DFT results

At the one-shot HSE06 on r²SCAN+rVV10 orbitals and geometries level, a free-standing (111) film of 2 cation layers cut from cubic (Fm-3m) ZrO2 (bare, held to its symmetry) (remark: not checked against measurements; keeps its phase only while its symmetry is held) shows a surface energy (mean of both faces) of 0.94 J/m2 and an energy relative to the bulk monoclinic (P21/c) phase of 828.1 meV per cation.
According to one-shot HSE06 on r²SCAN+rVV10 orbitals and geometries, a polar o-phase (Pca21) HfO2 (110) film with 10 layers of metal ions and vacuum on both sides (c as the polar axis, unpassivated) (remark: not checked against measurements) has a surface energy (mean of both faces) of 1.68 J/m2, an energy relative to the bulk monoclinic (P21/c) phase of 453.3 meV per cation and an energy of the crystal that it was cut from relative to the bulk monoclinic (P21/c) phase of 71.9 meV per cation.